Calculated properties

a C dangling bond (backed by three Si) near the interface of SiO2 on the polar faces of 4H-SiC, 0.8 Å into the 4H-SiC from interface 2, the C face, (000-1), of 4H-SiC against SiO2, total charge 0, reaction: C• + H2 → C-H + H | LC-ωPBE + transition-state theory with a kT/h prefactor (remark: one path at one site in one model; the same calculation in HSE06 missed its lab check) | log10 of the ZPE-corrected forward rate constant in s⁻¹ at 125 °C: 4.1 | log10 of the ZPE-corrected forward rate constant in s⁻¹ at 400 °C: 8.0 | log10 k_−1 (k_−1 in s⁻¹, reverse step, ZPE-corrected) at 125 °C: 4.1 | log10 k_−1 (k_−1 in s⁻¹, reverse step, ZPE-corrected) at 400 °C: 8.0
undercoordinated Si atom with three O neighbours near the interface in model 3 of SiO$_{2}$ on Si(001), 3.6 Å into the amorphous SiO2 from interface 2, total charge 0, reaction: Si• + H2O → Si-OH + H | r2SCAN + transition-state theory with a kT/h prefactor (remark: one path at one site in one model; the released atom ends up bonded, not free; not checked against measurements) | log10 of the ZPE-corrected forward rate constant in s⁻¹ at 125 °C: 3.5 | log10 of the ZPE-corrected forward rate constant in s⁻¹ at 400 °C: 7.6